{"formula": "Ca2Hf7O16", "sg": "R-3", "case": "Hf_i", "xc": "DD-RSH-CAM", "transition level above valence band (+4/+3) [eV]": 4.28, "transition level below conduction band (+4/+3) [eV]": 2.83, "transition level above valence band (+3/+2) [eV]": 4.81, "transition level below conduction band (+3/+2) [eV]": 2.29, "transition level above valence band (+2/0) [eV]": 5.32, "transition level below conduction band (+2/0) [eV]": 1.78}
{"formula": "chalcopyrite GaAlAs2", "sg": "I-42d", "case": "Ga vacancy", "xc": "r2SCAN with HSE06 band edges", "transition level above valence band (-1/-2) [eV]": 0.79, "transition level below conduction band (-1/-2) [eV]": 1.29, "transition level above valence band (-2/-3) [eV]": 1.22, "transition level below conduction band (-2/-3) [eV]": 0.85}
{"formula": "Nd10S19", "sg": "P42/n", "case": "P on S's site, site 8g at 0.08 0.61 0.75", "xc": "r2SCAN with HSE06 band edges", "remark": "further charges may be stable; 4f levels left out", "transition level above valence band (+1/-1) [eV]": 0.41, "transition level below conduction band (+1/-1) [eV]": 0.79}
{"formula": "CaGa2S4", "sg": "Fddd", "case": "H_i", "xc": "r2SCAN with HSE06 band edges", "transition level above valence band (+1/-1) [eV]": 2.02, "transition level below conduction band (+1/-1) [eV]": 1.94}
{"formula": "LiBeP", "sg": "P4/nmm", "case": "Be_Li", "xc": "HSE06", "transition level above valence band (+1/0) [eV]": 1.57, "transition level below conduction band (+1/0) [eV]": 0.20, "transition level above valence band (0/-1) [eV]": 1.70, "transition level below conduction band (0/-1) [eV]": 0.07}
{"formula": "Ag3Cu3P2S8", "sg": "P1, no. 1", "case": "holmium at the silver position, Wyck. 1a, frac. coords. 0.48 0.3 0.49", "xc": "r2SCAN with HSE06 band edges", "remark": "4f levels left out", "transition level above valence band (+2/+1) [eV]": 1.15, "transition level below conduction band (+2/+1) [eV]": 1.19, "transition level above valence band (+1/0) [eV]": 1.21, "transition level below conduction band (+1/0) [eV]": 1.12, "transition level above valence band (0/-2) [eV]": 2.10, "transition level below conduction band (0/-2) [eV]": 0.23}
{"formula": "CuGaSeS", "sg": "I212121", "case": "Fe_Cu", "xc": "HSE06", "transition level above valence band (+1/0) [eV]": 1.23, "transition level below conduction band (+1/0) [eV]": 0.51}
{"formula": "Ba7Zr(BO3)6", "sg": "R-3", "case": "V_B", "xc": "r2SCAN with HSE06 band edges", "transition level above valence band (-1/-3) [eV]": 2.89, "transition level below conduction band (-1/-3) [eV]": 2.85}
{"formula": "Na2BeB2O5", "sg": "C2/c", "case": "V_O, 8f site at (0.16, 0.33, 0.66)", "xc": "r2SCAN with HSE06 band edges", "remark": "further charges may be stable", "transition level above valence band (+2/+1) [eV]": 2.66, "transition level below conduction band (+2/+1) [eV]": 4.10, "transition level above valence band (+1/0) [eV]": 3.49, "transition level below conduction band (+1/0) [eV]": 3.27}
{"formula": "monoclinic HfO2", "sg": "P21/c", "case": "La on Hf's site next to Nb on Hf's site", "xc": "HSE06", "transition level above valence band (+2/+1) [eV]": 0.22, "transition level below conduction band (+2/+1) [eV]": 5.47, "transition level above valence band (+1/0) [eV]": 0.60, "transition level below conduction band (+1/0) [eV]": 5.09, "transition level above valence band (0/-1) [eV]": 4.00, "transition level below conduction band (0/-1) [eV]": 1.69}
{"formula": "chalcopyrite InAlAs2", "case": "As_In", "xc": "r2SCAN+rVV10 with HSE06 band edges", "transition level above valence band (+2/+1) [eV]": 0.28, "transition level below conduction band (+2/+1) [eV]": 1.36, "transition level above valence band (+1/0) [eV]": 0.72, "transition level below conduction band (+1/0) [eV]": 0.92}
{"formula": "Bi3SbO7", "sg": "P-1", "case": "N_O, lattice site 2i, frac. coords [0.09, 0.93, 0.27]", "xc": "r2SCAN with HSE06 band edges", "transition level above valence band (+1/0) [eV]": 0.75, "transition level below conduction band (+1/0) [eV]": 2.78, "transition level above valence band (0/-1) [eV]": 0.91, "transition level below conduction band (0/-1) [eV]": 2.62}
{"formula": "YOF", "sg": "Pnma", "case": "interstitial Y", "xc": "HSE06", "transition level above valence band (0/-1) [eV]": 6.13, "transition level below conduction band (0/-1) [eV]": 0.53}
{"formula": "cubic Y2O3", "sg": "Ia-3", "case": "V_O", "xc": "PBE0", "remark": "at or just beyond a band edge in HSE06", "transition level above valence band (-1/-2) [eV]": 6.26, "transition level below conduction band (-1/-2) [eV]": 0.12}
{"formula": "BeSeO3·H2O", "sg": "P212121", "case": "V_O, 4a position with (x, y, z) = (0.23, 0.42, 0.14)", "xc": "r2SCAN with HSE06 band edges", "remark": "further charges may be stable", "transition level above valence band (+2/0) [eV]": 2.58, "transition level below conduction band (+2/0) [eV]": 4.00}
{"formula": "titanite (CaTiSiO5)", "sg": "C2/c", "case": "Nb_Ti", "xc": "DD-RSH-CAM", "remark": "further charges may be stable", "transition level above valence band (+1/0) [eV]": 4.70, "transition level below conduction band (+1/0) [eV]": 1.65}